Task: estimate the DFT (r2SCAN) result for tetragonal LaZr<sub>2</sub>Pd<sub>9</sub> (P4/mmm, no. 123).
Answer: quadrupole coupling size (Zr) 2.64 MHz and highest NQR line (Zr) 0.793 MHz